Computed values

Q: What does GGA-PBEsol give for Pd4CoCu3O8 in R-3m (remark: doubtful)?
A: The ΔHf is -0.59 eV/atom.

Task: estimate the rVV10 result for Pb substituting for Sc (3-fold site) in Sc2Ge3S3Te3 in R3m (1 in 6).
Answer: lattice parameter a 4.004 Å, lattice constant c 62.77 Å, mean dopant–neighbour distance over the 3 closest atoms 2.847 Å and relative change in mean atomic volume 1.708 %

Q: What does r²SCAN give for the (11-20) face of Au2Sb in P63/mmc (6.2-Å-thick slab)?
A: The average nearest-neighbor distance ⟨dNN⟩ is 2.711 Å, the film thickness t from the outermost nuclear positions is 4.399 Å and the minimum nearest-neighbour distance is 2.606 Å.

Task: estimate the WC result for the neutral selenium vacancy in ordered CdS0.25Se0.25Te0.5 in P-4m2 (32-atom simulation cell, with respect to the elemental phases) (remark: doubtful: it includes the strain energy of another functional's geometry).
Answer: energy of formation 2.78 eV